Q: What does HISS give for an O vacancy near the Al2O3/As-terminated In0.5Ga0.5As(001) interface (3.6 Å into the amorphous Al2O3 from interface 2, the lower As-terminated (001) face of In0.5Ga0.5As against Al2O3, at a site bonded to 3 Al) (remark: one site in one model; one charge is only metastable; the glass itself may hold the carrier; includes a wider rearrangement of the stack; not converged with the cell's size; a lower structure may be missing; the same calculation in HSE06 missed its lab check)?
A: The (+2/0) charge transition level above the VBM of In0.5Ga0.5As is 1.15 eV.